| Formula | Symmetry | System | Functional | Remark | Result |
|---|---|---|---|---|---|
| hydroxylated β-Ga2O3(010), with 5.8 terminal OH and 5.8 bridging OH per nm² | - | reaction O-H* + Ga(iPr)3 → O-Ga(iPr)2* + C3H8 (first ligand exchange), 1.37 nm² cell | rev-vdW-DF2//r2SCAN+rVV10 | not checked against measurements | adsorption energy prior to reaction, negative for binding -1.15 eV; overall reaction energy, from separated reactants to separated products -1.88 eV; ΔE_rxn from the separated reactants to the separated products, at the most favourable site found -2.10 eV; ΔE_rxn from the separated reactants to the adsorbed products, prior to desorption -2.11 eV; E_des of the gaseous product 0.23 eV |
| α-cristobalite SiO2(101) with 4.9 single silanols per nm² | - | reaction O-SiH2(NMe2)* + NH3 → O-SiH2(NH2)* + HNMe2 (co-reactant's ligand exchange; following O-H* + SiH2(NMe2)2 → O-SiH2(NMe2)* + HNMe2; the grafted Si is bonded to one O of the surface), 1.63 nm² cell | HSE06-D3(BJ)//r2SCAN+rVV10 | - | calculated electronic gap of the thin slab model with its surface states prior to the reaction step 6.14 eV; highest occupied level of the slab relative to the vacuum level before the reaction -7.10 eV; lowest unoccupied eigenvalue of the slab prior to the step (E_vac = 0) -0.96 eV; calculated thin-slab Eg including surface states after reaction and desorption of any gaseous byproduct 6.95 eV; vacuum-aligned highest occupied eigenvalue of the slab in the final state without any gas-phase product -8.05 eV; position of the reacted slab's lowest empty electronic state relative to E_vac after release of any product gas -1.10 eV |
| a-Al2O3 (7.2 OH/nm²) | - | Zr atom (bonded to 3 N and 5 C) of intact adsorbed ZrCp(NMe2)3, 0.45 nm⁻² coverage | r2SCAN on r2SCAN+rVV10 geometries | one small patch, and a learned potential made the glass; the surface is metastable, as it has a lower form; at best metastable, as a reacted form is lower; a bond of the surface opens | ground-state partial charge on Zr from Bader analysis 2.27 e; Bader atomic charge q(Zr) in the core-hole final state, hole charge counted 2.13 e; core-hole-induced increase in the adsorbate's Bader electron count (overestimates CT) 0.10 |
| bixbyite In2O3 | Ia-3, no. 206 | pair made of Zr incorporated on the In sublattice and an In monovacancy, charge -1, spin 1/2, on the In site with 6 O at a mean 2.18 Å and the In site with 6 O at a mean 2.19 Å, about C1 symmetry, nucleus: Zr with 6 O at 1.97 to 2.26 Å, part of the defect, 5.37 Å from the atom with the most spin | DFT-HSE06 | this charge is never the stable one; the isotropic part is numerically unsure by about 3 MHz; the isotropic part lacks core polarization | smallest-magnitude principal value of the ⁹¹Zr hyperfine tensor -0.03 MHz; intermediate-magnitude principal value of the ⁹¹Zr hyperfine tensor 0.09 MHz; largest-magnitude principal value of the ⁹¹Zr hyperfine tensor 0.09 MHz |
| Ga dangling bond with two Sb and one O back-bond near the Al2O3/Ga-terminated GaSb(001) interface | - | 0.2 Å into the GaSb from interface 1, the upper cation-terminated (001) face of GaSb against Al2O3, total charge 0, reaction: Ga• + H2O → Ga-OH + H | DFT-r2SCAN | one path at one site in one model; more than one step, with one saddle converged; the released atom ends up bonded, not free; the reactants have a lower arrangement; not checked against measurements | ETS − EIS 0.41 eV |
| gaseous SiHI2NH2 | - | - | ωB97X-D3(BJ) | - | net dipole moment 2.13 D |
| vacuum-separated ZrO2 (101) slab containing 6 cation planes and constructed from the tetragonal structure (space group P42/nmc) | - | indexed on a 3.6 × 3.6 × 5.2 Å cell, with 2 H2O taken up on each face, doped with 1 Ti for Zr per 45 Å² cell, dopants in the second cation layer | r2SCAN+rVV10 | not checked against measurements | doping reaction energy (reactant: rutile TiO2, by-product: monoclinic ZrO2) 0.192 eV per Ti |
| amorphous phase of In-Ga-Zn-O with 3:2:1 cation stoichiometry | - | O atom (bonded to 4 In at 2.08 to 2.18 Å), quenched, defect-free, sample ID 8 | r2SCAN with semicore states | such values missed their lab check; a learned potential made the glass | ¹⁷O quadrupolar coupling constant C_Q -1.93 MHz |